According to HSE06, Th9Li18As16Se2 (C2/m) (closely spaced impurity pair) has a computed max. energy gap near EF of 1.411 eV and a computed occupied-unoccupied gap of 0.000 eV.